DFT results

Formula, Case, Theory, Remark, Result
a-SiO₂ with 4.1 surface OH sites per nm², "band of the antisymmetric C-H stretch of CH3 bonded to C (2 modes per cell) at the reacting site after the step O-H* + Si(nPr)(OMe)3 → O-Si(nPr)(OMe)2* + MeOH, 1.5 nm² cell", DFT (PBEsol), "not checked against measurements; one small patch, and a learned potential made the glass; the product may have lower forms; rough, from few k-points", per-cell infrared absorption intensity summed over x and y in the surface plane 44 km/mol
"NH₂/NH-terminated β-Si₃N₄(0001) (6.0 NH₂ nm⁻², 6.0 NH nm⁻²)", "band of the skeletal bend at Mo bonded to five C and N (mixed with the skeletal bend at C bonded to Mo and O; 2 modes per cell) at the reacting site after the step Mo(CO)6 → Mo(CO)5* + CO, 1.5 nm² cell", rev-vdW-DF2, such values missed their lab check in r2SCAN+rVV10; the product may have lower forms, intensity-weighted average harmonic wavenumber 626 cm⁻¹
unpassivated a-InGaZnO₄ surface, "reaction H2 → H* + H* (dissociative adsorption), 1.16 nm² cell", transition-state theory on HSE06-D3(BJ)//r²SCAN+rVV10, r2SCAN+rVV10 missed its lab check on barriers; one patch of a glass that a learned potential made, "log10 reaction rate (s⁻¹ per free site, from the gas, 1 Torr, 100 °C) 3.3; log10 reaction rate (s⁻¹ per free site, from the gas, 1 Torr, 200 °C) 3.4; log10 reaction rate (s⁻¹ per free site, from the gas, 1 Torr, 300 °C) 3.4; log10 reaction rate (s⁻¹ per free site, from the gas, 1 Torr, 400 °C) 3.4; log10(k/s⁻¹) from the adsorbed state at 100 °C 9.0; log10(k/s⁻¹) from the adsorbed state at 200 °C 9.6"
hydrogen-passivated germanium (110) surface outside the reaction site, "reaction H2Se(g) → SeH* + H* (dissociative adsorption) at two bonded surface atoms (bare Ge and bare Ge), 1.36 nm² cell", RPBE//r²SCAN+rVV10, not checked against measurements, adsorption energy before reaction (negative if bound) -0.11 eV; energy change on going from the separated reactants to the product -1.18 eV